First-principles data

* an As vacancy with added 2 H near the interface of Al2O3 on As-terminated In0.5Ga0.5As(001), 1.1 Å into the In0.5Ga0.5As from interface 1, the upper As-terminated (001) face of In0.5Ga0.5As against Al2O3: DFT-HSE06 (remark: one site in one model; shallow levels aren't counted) lowest-energy charge state over the entire In0.5Ga0.5As bandgap 1 e